Calculated properties

Within r²SCAN+D3(BJ)-ATM, ordered Ba<sub>0.25</sub>Sr<sub>0.5</sub>Ca<sub>0.25</sub>O (P4/mmm) is found to have an electron effective mass of 0.53 m_e.
Within DFT-HSE06, alpha-Ti (P6<sub>3</sub>/mmc) (-0.5% axial strain in the [11-20] direction) (remark: without LO-TO splitting) is found to have a highest zone-center phonon of 177 cm-1.